PBEsol run on rhombohedral Mg2In3GaO8 (space group R-3m) finished: electron band mass = 0.25 m_e
r²SCAN+D3(BJ)-ATM run on monoclinic C16H6S6 (space group C2/c), at 6 gigapascals finished: electron band mass = 1.84 m_e
r²SCAN+rVV10 run on triclinic C16H11IO (space group P1) (remark: doubtful) finished: electron band mass = 5.01 m_e
mBJ run on trigonal CaMg5As4 (space group P-3m1), (0001)-plane biaxial strain: +2%, cell clamped out of plane finished: electron band mass = 0.44 m_e
rev-vdW-DF2 run on tetragonal WOBr4 (space group I4), -2.25% biaxial strain parallel to (001) finished: electron band mass = 0.81 m_e
GFN1-xTB (tight binding) run on BN (space group Fmm2), +4.5% shear strain between [100] and [010] finished: electron band mass = 0.93 m_e
r²SCAN run on Cs2Rb2AgAuP2 (space group C2), +3.6% shear strain between [010] and [100] (remark: doubtful) finished: electron band mass = 0.47 m_e
r²SCAN+SOC run on La2SiO5 (space group C2/c), +1.5% biaxial strain in the (001) plane finished: electron band mass = 0.78 m_e
r²SCAN+D3(BJ) run on monoclinic InAlCl6 (space group C2) finished: electron band mass = 0.90 m_e
SCAN run on rhombohedral SrLa2SnO6 (space group R-3) finished: electron band mass = 0.51 m_e
r²SCAN+rVV10+SOC run on monoclinic C2H4O2SSe (space group Pc), at 3 gigapascals finished: electron band mass = 0.85 m_e
PBEsol run on cubic Cs3SO4H (space group P-43m) finished: electron band mass = 0.52 m_e
PBEsol run on rhombohedral In2PbZnCl6 (space group R-3) finished: electron band mass = 0.46 m_e
PBEsol run on tetragonal MgHgZn2S4 (space group I-42m) finished: electron band mass = 0.17 m_e
HSEsol run on Bi2SiN2O2 (space group P-3m1) (remark: doubtful) finished: electron band mass = 4.06 m_e
r²SCAN run on orthorhombic Rb2TaNbO6 (space group Imm2), +2.25% shear, axes [010] and [100] finished: electron band mass = 0.56 m_e
r²SCAN+D4+SOC run on C14H9I (space group Pnma), at 6 GPa (remark: doubtful: the result may have an error that comes from the set-up or the analysis) finished: electron band mass = 0.87 m_e
PBEsol run on kyanite (Al2SiO5) (space group P-1) finished: electron band mass = 0.40 m_e
rVV10 run on C8H12P4 (space group P-1), at 1.5 GPa (remark: doubtful) finished: electron band mass = 1.45 m_e
PBEsol run on rhombohedral CsSbTe2 (space group R3m), +1.2% shear, axes [0001] and [11-20] finished: electron band mass = 0.14 m_e
HSE06 run on KSrAs (space group P4/nmm) finished: electron band mass = 0.24 m_e
r²SCAN run on Sr4BaO5 (space group I4/m) (remark: doubtful) finished: electron band mass = 0.52 m_e
EV93 run on monoclinic Na3Mn2BiO6 (space group C2), (001)-plane biaxial strain: +2.25%, cell clamped out of plane finished: electron band mass = 1.71 m_e
PBEsol run on Sr2Ca2MgCdP4 (space group Cm), -1% uniaxial strain along [100] finished: electron band mass = 0.35 m_e
r²SCAN+rVV10 run on monoclinic C2N4O4S3 (space group C2/c), -2% biaxial strain parallel to (001) finished: electron band mass = 2.59 m_e
r²SCAN run on tetragonal Cs2NiBrCl5 (space group I4mm), (001)-plane biaxial strain: +2.4%, cell clamped out of plane (remark: doubtful) finished: electron band mass = 1.21 m_e
PBEsol run on tetragonal Na4NpO5 (space group I4/m) (remark: doubtful) finished: electron band mass = 4.12 m_e
HSE06 run on tetragonal Rb2GeClBr5 (space group I4mm), (001)-plane biaxial strain: +2.4%, cell clamped out of plane finished: electron band mass = 0.49 m_e
r²SCAN run on triclinic Mg4Ge4Te3SSe4 (space group P1) finished: electron band mass = 0.33 m_e
HSE06 run on tetragonal BiNbO4 (space group I4_1/a), lattice parameters set to BiVO4 values finished: electron band mass = 0.93 m_e
rMS-RPBEl run on tetragonal CsKSe (space group P4/nmm) finished: electron band mass = 0.32 m_e
r²SCAN+rVV10 run on triclinic C6H14F2N2O10Sn2 (space group P-1), at 1 gigapascals (remark: doubtful) finished: electron band mass = 3.00 m_e